Simulation summary

[r2SCAN on HSE06 geometries] B4 ZnO, In_Zn-Va_Zn, charge +1, spin 1, about Cs symmetry, nucleus: Zn with 4 O at 1.94 to 2.00 Å, 2.0 Å from the atom with the most spin, mean of 2 alike, the lower in isotropic coupling's size of 2 such: zinc-67 nuclear quadrupole coupling constant (NQCC) = 13.4 MHz, net unpaired spin inside the atomic Voronoi polyhedron = 0.012 electrons
[r2SCAN on HSE06 geometries] InGaZnO4 [P2/m], Ga_Zn-Zn_Ga, Ga and Zn ordered in rows, charge +1, spin 1/2, about C1 symmetry, nucleus: Zn with 4 O at 1.95 to 2.04 Å, 2.04 Å from the atom with the most spin: zinc-67 nuclear quadrupole coupling constant (NQCC) = 12.8 MHz, net unpaired spin inside the atomic Voronoi polyhedron = 0.009 electrons